DFT results

two-Si-coordinated N dangling bond with extra F near the interface of Si3N4 and the polar faces of GaN, 1.8 Å inside the a-Si3N4 layer, measured from interface 2 with the N-face (000-1) of GaN
functional: HISS
remark: one site in one model; a lower structure may be missing; the passivant doesn't stay bonded at the defect; the defect moves or rebonds away from this site; the same calculation in HSE06 missed its lab check
Fermi level position above the GaN VBM where the stable charge state changes between -1 and -2: 2.18 eV

interstitial H atom near the interface of Al2SiO5 with GaN(0001), amorphous Al2SiO5 side of interface 2, 2.3 Å in, GaN N face (000-1), bonds to 2 O when q = +1, to 1 Al when q = -1
functional: TASK
remark: one site in one model; one charge is only metastable; the H stays a proton, with its electrons on the stack's own atoms; the same calculation in HSE06 missed its lab check
Fermi level position above the GaN VBM where the stable charge state changes between +1 and 0: 3.80 eV

Fe on Ga's site with added H near the interface of Al2O3 on GaN(0001), d = 3.4 Å into GaN, interface 1: Ga-polar GaN(0001)/Al2O3
functional: HSE06
remark: one site in one model; the passivant doesn't stay bonded at the defect; its depth differs with its charge; not checked against measurements
Fermi level position above the GaN VBM where the stable charge state changes between +1 and 0: 1.41 eV

N vacancy with added H near the interface of SiO2 on the polar faces of GaN, d = 5.9 Å into GaN, interface 2: N-polar GaN(000-1)/SiO2
functional: r²SCAN
remark: one site in one model; one charge is only metastable; the passivant doesn't stay bonded at the defect; an unsure charge correction; its depth differs with its charge; the same calculation in HSE06 missed its lab check
Fermi level position above the GaN VBM where the stable charge state changes between +4 and +2: -0.31 eV
Fermi level position above the GaN VBM where the stable charge state changes between +3 and +2: -0.78 eV

near-interface V_Al in a pseudomorphic Al0.25Ga0.75N/GaN(0001) heterostructure, 4.2 Å into Al0.25Ga0.75N from interface 1, Ga-face (0001) GaN against Al0.25Ga0.75N, site bonded to 4 N
functional: r²SCAN
remark: one site in one model; a metastable level in HSE06; a broken-symmetry spin state; the same calculation in HSE06 missed its lab check
Fermi level position above the GaN VBM where the stable charge state changes between +1 and 0: 0.06 eV